PET-OMat-S+D3(BJ) (machine-learned potential) predicts that a (100) slab of SnMgK2Te4 (space group I-42m, no. 121) (12.8 Å thick film) has a γ_surf of 0.33 J m⁻².

HSE predicts that a neutral Ti-on-W antisite in Nb2WTiC4 (space group R3m) (32-atom cell) has a DOS within ~0.4 eV of E_F of 0.252 states/eV per atom.